Simulation summary

a C dangling bond (backed by three C, a C on a Si site of the top layer) with N in place of the C near the interface of SiO2 on the polar faces of 4H-SiC (model 4), 1.1 Å into the 4H-SiC from interface 1, the Si face, (0001), of 4H-SiC against SiO2 by HSE06 (remark: one site in one model; shallow levels aren't counted) => stable charge with the Fermi level at the VBM of 4H-SiC 1 e, stable charge with the Fermi level at the CBM of 4H-SiC 0.00 e